1. Ta5Ru (Cmmm): r²SCAN EPC constant λ 0.487, electron mean free path λ (300 K) 6.375 nm
2. RuAgZn2 (Fm-3m): r²SCAN EPC constant λ 0.103, electron mean free path λ (300 K) 29.32 nm
3. MgLaYAl (F-43m): r²SCAN EPC constant λ 0.298, electron mean free path λ (300 K) 4.441 nm
4. TaW3B4 (Pmm2): r²SCAN EPC constant λ 0.520, electron mean free path λ (300 K) 7.689 nm